DFT results

compound, symmetry, functional, result
Ca₂ZnGa₃, P6/mmm, r2SCAN, solar absorptance α_s (flat surface) 36 %; plasmonic figure of merit −ε′/ε″ at 250 nm 0.65; reflectance at 250 nm 47 %; visible light transmission (VLT) at 10 nm film thickness 21 %
SrAlSi, P6₃/mmc, r2SCAN, solar absorptance α_s (flat surface) 58 %; plasmonic figure of merit −ε′/ε″ at 300 nm 0.33; reflectance at 300 nm 52 %; visible light transmission (VLT) at 10 nm film thickness 43 %; polarization contrast in reflectance at 300 nm 27 points; second-highest principal plasma energy divided by the highest 1
ordered YIn₀.₅Al₁.₅, P6₃/mmc, r2SCAN, solar absorptance α_s (flat surface) 42 %; plasmonic figure of merit −ε′/ε″ at 633 nm 0.00; reflectance at 633 nm 54 %; visible light transmission (VLT) at 10 nm film thickness 18 %; polarization contrast in reflectance at 633 nm 5 points; average interband ε_2 from 800 to 2500 nm 32.9
BaBePb₃, Pm3̄m, r2SCAN, solar absorptance α_s (flat surface) 25 %; plasmonic figure of merit −ε′/ε″ at 532 nm 1.02; reflectance at 532 nm 70 %; visible light transmission (VLT) at 10 nm film thickness 27 %; polarization contrast in reflectance at 532 nm 0 points
Pt2BiSb, P-6m2, r2SCAN, solar absorptance α_s (flat surface) 28 %; plasmonic figure of merit −ε′/ε″ at 633 nm 0.77; reflectance at 633 nm 71 %; visible light transmission (VLT) at 10 nm film thickness 24 %
MgWB₄, Immm, r2SCAN, solar absorptance α_s (flat surface) 44 %; plasmonic figure of merit −ε′/ε″ at 633 nm 0.21; reflectance at 633 nm 52 %; visible light transmission (VLT) at 10 nm film thickness 40 %
LiPt₂Ga₄, R3̄m, r2SCAN, solar absorptance α_s (flat surface) 27 %; plasmonic figure of merit −ε′/ε″ at 633 nm 1.42; reflectance at 633 nm 72 %; visible light transmission (VLT) at 10 nm film thickness 48 %; polarization contrast in reflectance at 633 nm 2 points; second-highest principal plasma energy divided by the highest 1
LuMgPdPt, F4̄3m, r2SCAN, solar absorptance α_s (flat surface) 25 %; plasmonic figure of merit −ε′/ε″ at 633 nm 1.19; reflectance at 633 nm 72 %; visible light transmission (VLT) at 10 nm film thickness 46 %; polarization contrast in reflectance at 633 nm 0 points; average interband ε_2 from 800 to 2500 nm 37.3
Pd₃Se₈, R3̄, r2SCAN, solar absorptance α_s (flat surface) 52 %; visible light transmission (VLT) at 200 nm film thickness 0.0 %; reflectance at 633 nm 42 %; plasmonic figure of merit −ε′/ε″ at 633 nm 0.00; polarization contrast in reflectance at 633 nm 17 points
PdSn, Pnma, r2SCAN, solar absorptance α_s (flat surface) 38 %; plasmonic figure of merit −ε′/ε″ at 633 nm 0.21; reflectance at 633 nm 62 %; visible light transmission (VLT) at 10 nm film thickness 20 %
BaZn₅, P6/mmm, r2SCAN, solar absorptance α_s (flat surface) 32 %; plasmonic figure of merit −ε′/ε″ at 250 nm 1.23; reflectance at 250 nm 62 %; visible light transmission (VLT) at 10 nm film thickness 15 %; polarization contrast in reflectance at 250 nm 2 points; second-highest principal plasma energy divided by the highest 0.81
NbSiS₄, C2/m, r2SCAN, solar absorptance α_s (flat surface) 69 %; visible light transmission (VLT) at 200 nm film thickness 6 %; second-highest principal plasma energy divided by the highest 0.63; reflectance at 555 nm 16 %; plasmonic figure of merit −ε′/ε″ at 555 nm 0.00; polarization contrast in reflectance at 555 nm 9 points
ZrBe₅, P6/mmm, r2SCAN+rVV10, solar absorptance α_s (flat surface) 47 %; plasmonic figure of merit −ε′/ε″ at 633 nm 0.00; reflectance at 633 nm 49 %
Na₉Li₁₆Lu₆Ir₅, P4/mmm, r2SCAN, solar absorptance α_s (flat surface) 18 %; plasmonic figure of merit −ε′/ε″ at 633 nm 3.57; reflectance at 633 nm 86 %; visible light transmission (VLT) at 10 nm film thickness 68 %; polarization contrast in reflectance at 633 nm 2 points; second-highest principal plasma energy divided by the highest 1
Li₄PdPt₃, P6̄m2, r2SCAN, solar absorptance α_s (flat surface) 37 %; plasmonic figure of merit −ε′/ε″ at 633 nm 0.96; reflectance at 633 nm 59 %; visible light transmission (VLT) at 10 nm film thickness 52 %
NaZr₃AsS₄, P3m1, r2SCAN+rVV10, solar absorptance α_s (flat surface) 64 %; plasmonic figure of merit −ε′/ε″ at 633 nm 0.00; reflectance at 633 nm 14 %; visible light transmission (VLT) at 10 nm film thickness 69 %; polarization contrast in reflectance at 633 nm 4 points; second-highest principal plasma energy divided by the highest 1